formula & case & functional & remark & result \\
\hline
a-In-Ga-Zn-O (In:Ga:Zn = 4:2:3) containing an O_i defect & site that forms a peroxide in charge state 0, with one O bonded to Zn at 1.91 Å and In at 2.18 Å and the other to In at 2.22, 2.28 and 2.31 Å & DFT (r2SCAN) & a learned potential made the glass; not checked against measurements, and a related check on crystals missed; one site in one model & (-2/0) CTL above the VBM 0.10 eV \\
α-silicon nitride & Cd incorporated on the Si sublattice, 6c Wyckoff site, 4 N neighbors, mean distance 1.73 Å & DD-RSH-CAM & - & luminescence band width at room temperature for capture of an electron by the defect with charge -1 0.70 eV \\
B2 ruthenium aluminide & Pd incorporated on the Al sublattice & RPBE & not checked against measurements & defect relaxation volume 2.9 Å³; strain derivative of the formation energy under tensile biaxial strain in the (001) plane -37 meV/%; dE_f/dε (uniaxial stress ∥ [100], tensile ε > 0) -13 meV/% \\
Pca2_1 HfO$_{2}$ (011) slab in vacuum (8 cation layers) & polarization along c, H$_{2}$O adsorbed on both sides, 2 per side per 37 Å² surface cell & r²SCAN+rVV10 & not checked against measurements & (d_1,2 − d$_{bulk}$)/d$_{bulk}$ for cation planes numbered from the +P face -15.7 %; (d_2,3 − d$_{bulk}$)/d$_{bulk}$ for cation planes numbered from the +P face 9.1 %; (d_3,4 − d$_{bulk}$)/d$_{bulk}$ for cation planes numbered from the +P face -2.0 %; (d_4,5 − d$_{bulk}$)/d$_{bulk}$ for cation planes numbered from the +P face 3.5 %; (d_5,6 − d$_{bulk}$)/d$_{bulk}$ for cation planes numbered from the +P face -2.9 %; (d_6,7 − d$_{bulk}$)/d$_{bulk}$ for cation planes numbered from the +P face 5.1 % \\